Computed values

| crystal | space group | system | method | elastic tensor component C44 [GPa] | VRH Poisson's ratio | longitudinal sound velocity v_l (polycrystalline) [km s⁻¹] | polycrystalline transverse sound velocity [km s⁻¹] | θ_D from elastic constants [K] |
|---|---|---|---|---|---|---|---|---|
| rhombohedral TlSbSe₂ | R3̄m, No. 166 | - | DFT-PBEsol | 33.75 | 0.271 | 3.233 | 1.812 | 198.9 |
| Mg2Cu | Fm-3m | on the lattice of Mg2Ni | DFT-PBEsol | 9.09 | 0.398 | 5.002 | 2.060 | 261.5 |